DFT results

We ran r2SCAN+D3(BJ)-ATM on Mo1 S4 Ta1 [P-6m2, hexagonal] (remark: without LO-TO splitting) and found that its highest zone-center phonon frequency is 454 cm-1.

When Mn3GaP [Pm-3m] is calculated with SevenNet-l3i5 (machine-learned potential) (remark: not the ground state), the shear modulus (Hill average) is 19.24 GPa, the Young's modulus (Hill average) is 49.58 GPa, the elastic constant C11 is 119.2 GPa, the elastic constant C12 is -0.96 GPa and the elastic constant C44 is 6.72 GPa.

We ran r2SCAN on CSi3 [P3m1] (-1.2% biaxial strain in the (0001) plane) and found that its strain normal to the (0001) plane is 0.424 %.

We ran PET-OMat-S (machine-learned potential) on FeSi-type ruthenium monosilicide [P2_13, cubic] (uniaxial strain ∥ [111]: -3%) (remark: without LO-TO splitting) and found that its highest zone-center phonon frequency is 455 cm-1.